Simulation summary

BaSr7Zn4S12 (Pm, monoclinic) was studied in PET-MAD-S 1.6+D3(BJ) (machine-learned potential), where its formation enthalpy equals -2.05 eV/atom.
Within DFT (PBE), Al6As2PSb3 (Cm, monoclinic) is found to have a formation enthalpy of -0.30 eV/atom.
Within DFT (PBEsol), Y4Pt4SnGe3 (P-43m, cubic) is found to have a formation enthalpy of -0.94 eV/atom.
Al4AsP3 (P-43m, cubic) was studied in DFT (PBEsol), where its formation enthalpy equals -0.54 eV/atom.
A 2D form of GST124 (R3m, rhombohedral) (1-layer) was studied in RPBE (remark: doubtful: it includes the strain energy of another functional's geometry), where its formation enthalpy equals -0.10 eV/atom.
TiTa2NbC4 (P2/m) was studied in PET-OMAD-S (machine-learned potential), where its formation enthalpy equals -0.78 eV/atom.
Sc4InN5 (C2/m) was studied in DFT (PBE) (remark: doubtful: it includes the strain energy of another functional's geometry), where its formation enthalpy equals -1.65 eV/atom.
Within DFT (PBEsol), InAlGa2As2Sb2 (Pm, monoclinic) is found to have a formation enthalpy of -0.17 eV/atom.